Task: estimate the r2SCAN+rVV10 on r2SCAN geometries result for an extra Mn atom in organosilicate glass (SiCOH) with one methyl group to each Si (Fermi level at mid-gap) (remark: not checked against measurements; the glass is a bond-switching model; a higher charge may be more stable; no lower charge was tried).
Answer: most stable charge state 0.00 e

Task: estimate the r2SCAN+rVV10 result for calcium- and zirconium-codoped wurtzite AlN, with 16.7% and 16.7% of cation sites occupied, respectively ((0001) film, +1% biaxial strain, Al32Ca8Zr8N48 SQS cell, homogeneous polarization switching via the h-BN-like structure) (remark: not checked against measurements).
Answer: switching barrier 250.2 meV per formula unit, energy of the reversed state relative to the start, with the dopants left in place -17.2 meV per formula unit and spontaneous polarization (half the charge switched along c) 105.3 μC/cm²

Task: estimate the hybrid DFT (HSE06) result for an As vacancy near the interface of pseudomorphic In0.5Al0.5As on In0.5Ga0.5As(001) (0.7 Å into the In0.5Ga0.5As from interface 1, at a site bonded to 1 Al + 1 Ga + 2 In) (remark: one site in one model; one charge is only metastable; this method missed its lab check).
Answer: transition level above valence band of In0.5Al0.5As (+3/+1) -0.08 eV, transition level below conduction band of In0.5Al0.5As (+3/+1) 1.41 eV, transition level above valence band of In0.5Ga0.5As (+2/+1) -0.59 eV, transition level below conduction band of In0.5Ga0.5As (+2/+1) 1.10 eV, transition level above valence band of In0.5Al0.5As (+2/+1) -0.37 eV and transition level below conduction band of In0.5Al0.5As (+2/+1) 1.70 eV

Q: What does transition-state theory with Eckart tunneling on ωB97M-V//ωB97X-D3(BJ) give for the gas-phase silylation Pt(CH3)3Cp + SiH4 → Pt(SiH3)(CH3)2Cp + CH4 (remark: not checked against measurements; part of the path wasn't followed, so the barrier may be higher; a lower saddle may exist; one step's saddle wasn't found in DFT)?
A: The log10 of the reaction probability per collision (100 °C, high-pressure limit) is -26.4, the log10 of the reaction probability per collision (200 °C, high-pressure limit) is -21.9, the log10 of the reaction probability per collision (300 °C, high-pressure limit) is -18.9 and the log10 of the reaction probability per collision (400 °C, high-pressure limit) is -16.7.

Task: estimate the HSE06 (relaxed in HSE06) result for O_i in a-In-Zn-O (In:Zn = 2:1) (remark: a learned potential made the glass; not checked against measurements; it may sooner change its charge at most sites; a lower hop is often missed).
Answer: standard deviation over sites of the lowest single-hop barrier (charge -2, the spare oxide ion moves on) 0.33 eV and standard deviation over sites of the lowest single-hop barrier (charge 0, the O-O bond passes to another pair of O) 0.30 eV

Task: estimate the PBEsol at r2SCAN's lattice result for hydrogen at an interstitial site in ZnSe (charge -1, C2v symmetry, local vibrational mode: the 3rd highest of 3, a bend or wag of H across its bonds to Zn and Zn) (remark: the structure may be metastable in r2SCAN).
Answer: harmonic wavenumber (64-site cell, one k-point) 707 cm-1

Q: What does r2SCAN+rVV10 give for the band of the antisymmetric N-H stretch of weakly hydrogen-bonded NH2 bonded to Hf and Si (the lower in wavenumber of 2 such; one mode per cell) at the reacting site after the step N-HfCl2(NH2)* + NH3 → N-HfCl(NH2)2* + HCl (earlier: HfCl4 binds at N-H and loses Cl as HCl, then NH3 replaces the grafted group's Cl with NH2, releasing HCl) on (0001) surface of β-Si3N4 bearing 6.0 NH2 and 6.0 NH per square nanometer (simulation cell of 1.5 nm²) (remark: the product may have lower forms)?
A: The mean length of the stretching bonds is 1.015 Å, the Cartesian force constant between the bond's two atoms (along the bond) is 40.2 eV/Å² and the hydrogen-bond length from H to N is 2.27 Å.

Q: What does PBEsol on HSE06 geometries give for an O vacancy with added 2 H (charge +4; 6.0 Å into the amorphous InGaZnO4 from the interface; nearest its centre are O at 2.0 Å, O at 2.2 Å and H at 2.3 Å) in a stack of amorphous SiO2/amorphous InGaZnO4 heterostructure (remark: atoms' shifts narrowly missed their lab check; one small model of the interface; includes a wider rearrangement of the stack; an unsure alignment; the passivant doesn't stay bonded at the defect)?
A: The initial-state O 1s binding-energy shift caused by the defect (one atom 2.0 Å from the defect's centre) is 0.09 eV, the initial-state O 1s binding-energy shift caused by the defect (one atom 2.2 Å from the defect's centre) is 1.20 eV, the initial-state Ga 2p binding-energy shift caused by the defect (one atom 2.6 Å from the defect's centre) is 0.60 eV, the initial-state O 1s binding-energy shift caused by the defect (one atom 2.8 Å from the defect's centre) is 1.02 eV, the initial-state In 3d binding-energy shift caused by the defect (one atom 2.9 Å from the defect's centre) is 0.53 eV and the initial-state O 1s binding-energy shift caused by the defect (one atom 3.0 Å from the defect's centre, the lower in value of 2 sorts there) is 0.33 eV.

Task: estimate the r2SCAN on r2SCAN+rVV10 geometries result for a C atom (in C2H7O2Si; bonded to 3 H and Si) of the adsorbed product of the step O-SiMe(OMe)2* + H2O → O-SiMe(OH)(OMe)* + MeOH (earlier: SiMe(OMe)3 binds at O-H and loses OMe as MeOH) on a-SiO2 with OH coverage of 4.1 nm⁻² (adsorbate coverage of 0.69 per nm²) (remark: one small patch, and a learned potential made the glass; the surface is metastable, as it has a lower form; the product may have lower forms).
Answer: Bader charge of C (ground state) -0.81 e, Bader charge of C (with the core hole, counting its charge) -1.41 e and adsorbate's gain of Bader electrons with the core hole (which overstates the charge transfer) 0.08

Q: What does LAK ΔSCF on r2SCAN geometries give for a Zn atom (with a share of the trapped electrons; neighbours O at 1.99, 2.02 and 2.31 Å; nearest metal Zn at 2.42 Å; 3.27 Å from the defect) at interstitial H (charge -1; as a hydroxyl; nearest metals Zn at 2.5 Å, Zn at 2.5 Å, Zn at 3.3 Å, Zn at 3.4 Å and Zn at 3.6 Å) in amorphous gallium zinc oxide with an atomic Ga:Zn ratio of 1:5 (remark: not checked against measurements; a learned potential made the glass; it may ionize in a larger cell; metals trap two of the electrons, and in HSE06 such forms are almost never as stable as charge +1; without the cell's charged background, about 0.2 eV higher per unit of positive charge)?
A: The core-level Zn 2p binding-energy shift (relative to its element's mean in the defect-free film) is -0.23 eV.

Task: estimate the r2SCAN ΔSCF result for a Zn atom (neighbours O at 1.94, 2.05 and 2.09 Å; H at 1.54 Å; nearest metal Ga at 2.70 Å; 1.54 Å from the defect) at an O vacancy with one H 2.5 Å away (charge -1; as H on metal; the missing O was bonded to 2 In and 2 Zn; the metals nearest to the vacant site are In at 1.7 Å, Zn at 1.8 Å, In at 2.1 Å, Zn at 2.3 Å and Ga at 3.4 Å) in reduced-density amorphous InGaZnO4 (ρ = 5.24 g cm⁻³) (remark: not checked against measurements; a learned potential made the glass; it may ionize in a larger cell; metals trap two of the electrons, and in HSE06 such forms are almost never as stable as charge +1; without the cell's charged background, about 0.2 eV higher per unit of positive charge).
Answer: core-level Zn 2p binding-energy shift (relative to its element's mean in the defect-free film) -0.53 eV

Task: estimate the B2GP-PLYP-D3(BJ)//ωB97X-D3(BJ) result for the gas-phase dissociative electron attachment e⁻ + SbH2(NHtBu) → SbH(NHtBu)⁻ + H (remark: not checked against measurements).
Answer: thermochemical threshold energy at 0 K 1.52 eV

Task: estimate the HSE06 ΔSCF on r2SCAN+rVV10 geometries result for an F atom (bonded to 2 Hf of the surface) of reacted XeF2 (split into Xe (with no bond to the surface) and 2 × F (on Hf)) on HfO2(001) (monoclinic, hydroxylated, bridging OH at 7.6 nm⁻²) (adsorbate coverage of 0.95 per nm²) (remark: not checked against measurements; other products may be lower).
Answer: core-level F 1s binding-energy shift (relative to F bonded to Xe in gaseous XeF2) -0.80 eV

Task: estimate the DFT (LDA) result for antipolar Pbca ZrO2 co-doped with 3.12% Y on the cation sublattice and 1.56% H on the anion sublattice (zero pressure, one Zr31YO63H SQS) (remark: not checked against measurements).
Answer: shortest edge of the pseudocubic cell 4.993 Å, middle edge of the pseudocubic cell 5.041 Å and longest edge of the pseudocubic cell 5.214 Å

Q: What does RPBE on rescaled r2SCAN geometries give for a free-standing 0.68 nm thick (11-20) film of Ru in P63/mmc (5 atomic layers, with 5 O atoms/nm² adsorbed in an ordered layer on the top face, 300 K, current along [0001]) (remark: not checked against measurements; functionals differ widely on its moments)?
A: The ballistic conductance per width (Fermi level shifted by -0.2 eV) is 7.33 G₀/nm, the ballistic conductance per width (Fermi level shifted by -0.1 eV) is 7.50 G₀/nm, the ballistic conductance per width (Fermi level shifted by +0.1 eV) is 8.25 G₀/nm and the ballistic conductance per width (Fermi level shifted by +0.2 eV) is 8.10 G₀/nm.

Q: What does binary-encounter-Bethe (BEB) theory on G0W0 levels//ωB97X-D3(BJ) give for gaseous VCp2 (name: bis(cyclopentadienyl)vanadium) (remark: not checked against measurements)?
A: The peak total electron-impact ionization cross section is 29.1 Å² and the electron energy at the peak of the ionization cross section is 72 eV.

Q: What does DD-r2SCAN give for the nitrogen–oxygen complex (N_{Si}–O_{i}) in Si (total magnetic moment 0 μB for q = +1 and 1 μB for q = 0)?
A: The mass-weighted displacement ΔQ between the charge states (+1/0) is 4.87 amu^½ Å and the largest displacement of an atom between the charge states (+1/0) is 0.61 Å.

Q: What does rev-vdW-DF2 give for Co/Si-terminated CoSi2(110) with one Si atom 1.9 Å below the surface replaced by Mg?
A: The height of Mg above the clean surface's top atoms is -1.86 Å, the displacement of Mg from the lattice site is 0.01 Å, the distance from Mg to the nearest Co is 2.45 Å, the distance from Mg to the nearest Si is 2.63 Å, the Bader charge of Mg is 1.49 e and the largest displacement of a host atom is 0.18 Å.

Q: What does LAK on r2SCAN geometries give for an O atom (bonded to 2 In, 1 Ga and 1 Zn; 2.55 Å from the defect) at an O vacancy (charge 0; the missing O was bonded to 1 Ga and 3 Zn; nearest metals Ga at 1.6 Å, Zn at 1.7 Å, Zn at 1.9 Å, Zn at 2.4 Å and Zn at 3.4 Å) in In-Ga-Zn oxide (amorphous, 2:1:3 metal atomic ratio) (remark: such values missed their lab check; a learned potential made the glass)?
A: The quadrupole coupling C_Q of ¹⁷O is 3.10 MHz.

Q: What does HSE06 on r2SCAN geometries give for an H atom (neighbours Ga at 1.56 Å (which has 3 O); nearest O at 2.40 and 2.72 Å) at an O vacancy with one H 3.2 Å away (charge 0; as H on metal; the missing O was bonded to 2 Ga and 1 Zn; the metals nearest to the vacant site are Ga at 1.6 Å, Zn at 1.7 Å, Zn at 2.6 Å, Ga at 3.1 Å and Ga at 3.2 Å) in amorphous gallium zinc oxide with an atomic Ga:Zn ratio of 1:1 (remark: not checked against measurements; a learned potential made the glass; this form is never the stable one in HSE06)?
A: The isotropic ¹H hyperfine coupling is 49.7 MHz, the principal ¹H hyperfine value (smallest in size) is 46.9 MHz, the principal ¹H hyperfine value (middle in size) is 47.5 MHz and the principal ¹H hyperfine value (largest in size) is 54.6 MHz.

Q: What does PBEsol on rescaled r2SCAN geometries give for boron trapped by the nitrogen vacancy in Ti2AlN in P63/mmc (B–Ti coordination number 6, E_f(V_N) included, reference states: rhombohedral α-B and elemental N) (remark: not checked against measurements)?
A: The solution energy (without zero-point energy) is 3.14 eV.

Task: estimate the ωB97M-V//ωB97X-D3(BJ) result for the gas-phase dissociative ionization e⁻ + InCl2(hfac) → InCl2⁺ + hfac + 2 e⁻ (hfac: hexafluoroacetylacetonato) (remark: not checked against measurements).
Answer: thermochemical threshold energy at 0 K 11.88 eV

Q: What does PBEsol ΔSCF on HSE06 geometries give for a Si atom (bonded to 3 O at 1.60 to 1.62 Å and 1 Sb at 2.63 Å; bonded to the added Sb; 0.1 Å into the Si from the interface) at a Si dangling bond (backed by three Si, a model of the Pb1 centre) with Sb in place of the Si (charge 0; 0.3 Å into the Si from the interface) in a stack of SiO2-on-silicon system with (001) substrate orientation (remark: atoms' shifts narrowly missed their lab check; one small model of the interface; the frozen core made Si's shifts 12% too large in test molecules)?
A: The core-level Si 2p binding-energy shift (relative to the mean line inside the Si without the defect) is 2.08 eV, the initial-state part of the Si 2p shift (relative to the mean line inside the Si without the defect) is 1.07 eV and the final-state (screening) part of the Si 2p shift (relative to the mean line inside the Si without the defect) is 1.01 eV.

Task: estimate the rev-vdW-DF2 result for the reaction AlH(CH3)2* → AlH(CH3)* + CH3* on Al-terminated γ-TiAl(110) precovered with 8.8 Cl per nm² (A = 1.37 nm²) (remark: this method missed its lab check on clean surfaces' barriers; the layer has a lower arrangement that the search missed; the surface itself rearranges; counts from the reactant's rearranged layer; the top may be too high, as its layer is in a higher form than the reactant's; the search may have missed a lower arrangement of the layer; may include a further rebuilding of the surface; the layer is metastable; it binds differently on the clean surface; the clean surface's value is doubtful).
Answer: energy of the transition state less that on the clean surface, both relative to the gas 0.34 eV

Q: What does r2SCAN ΔSCF give for an O atom (of a hydroxyl; neighbours In at 2.26 Å (which has 6 O), In at 2.32 Å (6 O); H at 0.973 Å; 0.97 Å from the defect) at interstitial H (charge +1; as a hydroxyl; nearest metals In at 2.5 Å, Ga at 2.6 Å, In at 2.6 Å, Ga at 2.8 Å and In at 2.8 Å) in amorphous indium gallium oxide with an atomic In:Ga ratio of 2:1 (remark: a learned potential made the glass; without the cell's charged background, about 0.2 eV higher per unit of positive charge)?
A: The core-level O 1s binding-energy shift (relative to its element's mean in the defect-free film) is 1.23 eV.

Task: estimate the rev-vdW-DF2 result for an ordered monolayer of C6H6O (R-OH → RO* + H*, R = phenyl, H* on a surface anion) on pristine (10-10) surface of wurtzite ZnO (2.98 molecules/nm², 1 per cell) (remark: this kind of calculation missed its lab check; such changes were mostly too negative).
Answer: change in work function on coating (the step in the vacuum level, with no band bending) -0.64 eV

Task: estimate the r2SCAN+rVV10//rev-vdW-DF2 result for N2H4* → 2 NH2* over iridium(111) bearing 1.9 (EtCp) per nm² (A = 1.61 nm²) (remark: the same calculation in rev-vdW-DF2 missed its lab check on clean surfaces' barriers; the clean surface's cell may differ in width).
Answer: energy of the transition state less that on the clean surface, both relative to the gas 0.61 eV

Q: What does rev-vdW-DF2//r2SCAN+rVV10 give for the removal of one surface atom as GaCl3(g) on initially bare GaAs(110), after adsorbing 8.9 Cl per nm² (1.35 nm² cell) (remark: not checked against measurements; a rebuilt layer, which a real surface needn't reach; an upper bound)?
A: The removal energy (at the easiest site found, with any ligands taken from the surface) is 0.69 eV.

Task: estimate the DFT (r2SCAN) result for a Ga atom (bonded to 4 O; to 5 O without the defect; 3.75 Å from the defect) at an O vacancy (charge 0; the missing O was bonded to 2 Ga and 1 Zn; nearest metals Ga at 1.5 Å, Ga at 1.6 Å, Zn at 2.7 Å, Ga at 3.0 Å and Ga at 3.5 Å) in In-Ga-Zn oxide (amorphous, 1:4:1 metal atomic ratio) (remark: not checked against measurements; a learned potential made the glass; with the core hole its sign may differ).
Answer: initial-state Ga 1s binding-energy shift (relative to its element's mean in the defect-free film) 0.11 eV and initial-state Ga 1s binding-energy shift (relative to the same atom without the defect) -0.14 eV

Task: estimate the r2SCAN+rVV10 result for antipolar orthorhombic (Pbca) HfO2 with La on 12.5% of the cation sites and compensating vacancies on 3.12% of the O sites (clamped to the polar phase's (001) plane at -2% biaxial strain, in its own lowest orientation, one quasi-random Hf28La4O62 cell).
Answer: volume per cation site 34.13 Å³ and mean in-plane stress (positive if tensile) -1.3 GPa

Task: estimate the HSE06 on r2SCAN+rVV10 geometries result for layered hexagonal (held flat) AlN with Mg on 8.33% of the cation sites and Si on 8.33% of the cation sites (clamped to the wurtzite phase's (0001) plane at -1% biaxial strain, one quasi-random Al40Mg4Si4N48 cell) (remark: not checked against measurements).
Answer: highest filled level relative to the wurtzite film's (aligned at the anions) 1.23 eV and lowest empty level relative to the wurtzite film's (aligned at the anions) 0.74 eV

Q: What does BEEF-vdW on rev-vdW-DF2 geometries give for an ordered monolayer of the sulfonic acid C18H38O3S (R-SO3H → RSO3* + H*, R = octadecyl, H* on a surface anion) on bare GaN(10-10) (4.06 molecules per nm², 2 per cell) (remark: this kind of calculation missed its lab check; such changes were mostly too negative)?
A: The change in work function on coating (the step in the vacuum level, with no band bending) is 0.03 eV.